Task: estimate the revPBE+D3 result for BaPbSn₂O₆ (barium lead tin oxide) in P4/mmm (remark: doubtful: it includes the strain energy of another functional's geometry).
Answer: ΔE_f -1.70 eV per atom

Q: What does PET-OMat-S (machine-learned potential) give for In2Sc5N7 in I-4m2?
A: The ΔE_f is -1.18 eV per atom.

Task: estimate the DFT (PBEsol) result for Sn₂Cd₂GeO₈ in C2/m.
Answer: ΔE_f -1.46 eV per atom

Task: estimate the MACE-MPA-0 (machine-learned potential) result for TaSiC₂ in P3m1.
Answer: ΔE_f -0.03 eV per atom

Q: What does DFT (PBE) give for a sheet of MoSe2?
A: The ΔE_f is -0.56 eV per atom.

Q: What does MACE-MPA-0+D3(BJ) (machine-learned potential) give for PbSi₅N₈ in R3̄m?
A: The ΔE_f is -0.60 eV per atom.

Task: estimate the DFT (PBE) result for BaNi5Sb3 in Cmcm.
Answer: ΔE_f -0.37 eV per atom

Task: estimate the DFT (PBE) result for Co₂AgPd₂Si₅ (cobalt silver palladium silicide) in P4mm (remark: doubtful: it includes the strain energy of another functional's geometry).
Answer: ΔE_f -0.14 eV per atom